Formula  Space group  Method  Computed band-gap energy [eV]
BaNiPuO₆  P2₁/c  r2SCAN+U  0.9